When Zn2SnO4 (P4122) with Ta replacing 25% of the Sn atoms, i.e. 3.1×10²¹ Ta atoms per cm³ (periodic array of neutral dopants, at the undoped r2SCAN lattice, site symmetry 2) is calculated with r²SCAN (remark: not checked against measurements), the mean bond distance between the tantalum atom and its first neighbours is 2.014 Å, the distance from Ta to its closest neighboring atom is 1.926 Å, the largest first-shell Ta–neighbor separation is 2.112 Å, the Ta off-center displacement is 0.09 Å and the average first-nearest-neighbor (1NN) distance at the host site prior to substitution is 2.076 Å.